Calculated properties

According to DFT (PBEsol), ScZnInO4 [R3m] (+2.25% biaxial strain in the (11-20) plane) has a volume of 13 Å³/atom. At the DFT-LDA level, ZnAu2 [Fd-3m] shows a volume of 18 Å³/atom.